Calculated properties

Formula & Space group & System & Theory & Remark & Result \\
\hline
AlNi2AgO4 & I-42m & (110) plane strained biaxially by +2.4%, remaining dimensions unchanged & r2SCAN+rVV10 & - & highest spin moment of any atom 1.646 Bohr magnetons; total energy per atom referenced to zero strain -38.23 meV/atom; mean in-plane stress (negative in compression) 2.815 GPa \\
VRb2Cl3F & Immm & - & PBEsol & not the ground state & highest spin moment of any atom 2.315 Bohr magnetons \\
SnMnAg2Se4 & I-42m & - & r2SCAN & - & highest spin moment of any atom 4.431 Bohr magnetons \\
CuFeBa4O6 & C2/m & - & r2SCAN+rVV10 & - & highest spin moment of any atom 2.570 Bohr magnetons \\
CeNaSe2 & R-3m & - & MVS & - & highest spin moment of any atom 1.106 Bohr magnetons \\
MnNiPdO6 & P312 & - & LDA & - & highest spin moment of any atom 2.351 Bohr magnetons \\
ErOF & P4/nmm & - & r2SCAN & - & highest spin moment of any atom 2.923 Bohr magnetons \\
Mn2Ba3O8 & R-3m & - & r2SCAN+rVV10 & - & highest spin moment of any atom 1.535 Bohr magnetons \\
CuMoFr2I6 & Fm-3m & pressure: 0.5 GPa & BEEF-vdW & not the ground state & highest spin moment of any atom 2.538 Bohr magnetons \\
TiCrNaS4 & Cm & - & HLE17 & - & highest spin moment of any atom 3.280 Bohr magnetons \\
ZnMnSr2O2Se2 & Cm & - & r2SCAN & - & highest spin moment of any atom 3.903 Bohr magnetons \\
MoV2TiO6 & R3 & (11-20) plane strained biaxially by +2.4%, remaining dimensions unchanged & r2SCAN+rVV10 & doubtful & highest spin moment of any atom 1.808 Bohr magnetons \\